First-principles data

## F6 O1 S2 Si1 (space group P1)
r2SCAN+rVV10 results
density: 2.25 g/cm^3
ΔE vs. competing phases: 165 meV per atom
atomization energy per atom: 4.11 eV atom⁻¹

## Ca1 Cd1 Mn2 O6 (space group Pmn2₁)
r2SCAN results
density: 5.82 g/cm^3
ΔE vs. competing phases: 52 meV per atom
atomization energy per atom: 4.82 eV atom⁻¹

## Be1 Mn3 Pt1 (space group P2₁2₁2₁)
r2SCAN results
density: 9.07 g/cm^3
atomization energy per atom: 4.23 eV atom⁻¹

## La2CoCu3Si4 (space group P42/nnm)
r2SCAN results
density: 6.29 g/cm^3
ΔE vs. competing phases: 18 meV per atom
atomization energy per atom: 4.90 eV atom⁻¹
electronic DOS g(E_F): 0.37 per eV per atom

## H4 Li1 Mg1 (space group P4/mmm)
r2SCAN results
density: 1.21 g/cm^3
ΔE vs. competing phases: 293 meV per atom
atomization energy per atom: 2.10 eV atom⁻¹
electronic DOS g(E_F): 0.13 per eV per atom

## L21 Co₂NbGa
r2SCAN results
density: 8.96 g/cm^3
ΔE vs. competing phases: -117 meV per atom
atomization energy per atom: 5.03 eV atom⁻¹
electronic DOS g(E_F): 0.20 per eV per atom

## Al3 Pt5 (space group Pbam)
r2SCAN results
density: 15.09 g/cm^3
ΔE vs. competing phases: -6 meV per atom
atomization energy per atom: 5.86 eV atom⁻¹
electronic DOS g(E_F): 0.29 per eV per atom
observed: density = 15.342 g/cm³ (X-ray)

## KUF4 (space group Pnma)
r2SCAN results
density: 6.23 g/cm^3
ΔE vs. competing phases: -48 meV per atom
atomization energy per atom: 5.34 eV atom⁻¹

## Al4 Ca1 Na1 (space group R3̄m)
r2SCAN results
density: 2.27 g/cm^3
atomization energy per atom: 3.09 eV atom⁻¹
electronic DOS g(E_F): 0.51 per eV per atom

## As2 Pt1 Rb2 (space group Cmcm)
r2SCAN+rVV10 results
density: 5.94 g/cm^3
ΔE vs. competing phases: 192 meV per atom
atomization energy per atom: 3.19 eV atom⁻¹
electronic DOS g(E_F): 0.77 per eV per atom

## MgScAlO4 (space group R3m)
r2SCAN results
density: 3.54 g/cm^3
ΔE vs. competing phases: 54 meV per atom
atomization energy per atom: 6.33 eV atom⁻¹

## La3SiCl2 (space group Immm), no spin
r2SCAN results
density: 5.23 g/cm^3
atomization energy per atom: 4.80 eV atom⁻¹
electronic DOS g(E_F): 0.619 per eV per atom

## Ba1 Bi2 Cd1 Li2 (space group Amm2)
r2SCAN results
density: 6.22 g/cm^3
ΔE vs. competing phases: 15 meV per atom
atomization energy per atom: 2.49 eV atom⁻¹

## Cs3Bi (space group Fm-3m)
r2SCAN+rVV10 results
density: 5.15 g/cm^3
ΔE vs. competing phases: -108 meV per atom
atomization energy per atom: 1.76 eV atom⁻¹
observed: density = 4.92 g/cm³ (β)

## K1 S2 Y1 (space group R3̄m)
r2SCAN+rVV10 results
density: 3.13 g/cm^3
ΔE vs. competing phases: -213 meV per atom
atomization energy per atom: 5.06 eV atom⁻¹

## Li8 Pb3 Pd9 (space group C2/m)
PBE results
density: 7.59 g/cm^3
ΔE vs. competing phases: 64 meV per atom
atomization energy per atom: 3.11 eV atom⁻¹
electronic DOS g(E_F): 0.44 per eV per atom

## W3O8Cl2 (space group P6)
r2SCAN results
density: 4.08 g/cm^3
atomization energy per atom: 5.87 eV atom⁻¹

## Ba1 Co2 O8 P2 (space group P2₁/c)
r2SCAN+U results
density: 3.94 g/cm^3
ΔE vs. competing phases: 15 meV per atom

## YCo2Ru2B4 (space group Pmmn)
r2SCAN results
density: 7.84 g/cm^3
ΔE vs. competing phases: 42 meV per atom
atomization energy per atom: 6.10 eV atom⁻¹
electronic DOS g(E_F): 0.30 per eV per atom

## CsAg2PS4 (space group I-42m)
r2SCAN+rVV10 results
density: 4.42 g/cm^3
ΔE vs. competing phases: 21 meV per atom
atomization energy per atom: 3.44 eV atom⁻¹

## Ca1 O13 Ti6 (space group P1̄)
r2SCAN results
density: 3.90 g/cm^3
ΔE vs. competing phases: 101 meV per atom
atomization energy per atom: 6.61 eV atom⁻¹

## F3 Ir1 O1 (space group Cc)
r2SCAN results
density: 7.28 g/cm^3
atomization energy per atom: 3.93 eV atom⁻¹

## O7 P2 V1 (space group Fdd2)
r2SCAN+U results
density: 2.91 g/cm^3
ΔE vs. competing phases: 28 meV per atom

## antimony selenoiodide (space group R3̄m)
rev-vdW-DF2 results
density: 5.54 g/cm^3
ΔE vs. competing phases: 25 meV per atom
observed: SbSeI (Pnma): density = 5.88 g/cm³ (298 K, X-ray)